Formula	System	Theory	Remark	Result
alpha-cristobalite SiO₂ (101) surface, single silanol coverage 4.9 /nm²	reaction O-WCl4* + H2S → O-WCl3(SH)* + HCl (co-reactant's ligand exchange; following O-H* + WCl5 → O-WCl4* + HCl; the grafted W is bonded to one O and one OH of the surface), A = 1.63 nm² per surface cell	HSE06-D3(BJ)//r2SCAN+rVV10	not checked against measurements	adsorption energy of the reactant before it reacts (negative values mean binding) -0.97 eV; E(separated products) − E(separated reactants) -0.11 eV; reaction energy ΔE, separated reactants → separated products, at the most favorable site found -0.24 eV; energy of the adsorbed products relative to the separated reactants, before desorption -0.22 eV; desorption energy of the volatile product 0.11 eV
(100) silicon with a 2×1 dimer reconstruction and every dimer atom singly I-terminated	etch step (*Si)2(*SiI)SiI + H2O(g) → (*Si)2SiI(OH) + *SiHI (H2O breaking the Si-Si dimer bond), simulation cell of 1.18 nm²	r2SCAN+rVV10	not checked against measurements; includes the strain of a crowded layer	ΔE_ads prior to reaction (< 0 when bound) -0.20 eV; reaction energy from separated reactants to product 0.66 eV
(110) surface of germanium with every outermost atom terminated by a single hydrogen atom	etch step (*Ge)(*GeH)2Ge(CH3) + HCl(g) → (*Ge)(*GeH)GeCl(CH3) + *GeH2 (HCl breaking the Ge-Ge chain bond), simulation cell of 1.36 nm²	HSE06-D3(BJ)//r2SCAN+rVV10	not checked against measurements	ΔE_ads prior to reaction (< 0 when bound) -0.17 eV; reaction energy from separated reactants to product 1.41 eV; reaction energy ΔE at the best site identified (product minus isolated reactants) 0.98 eV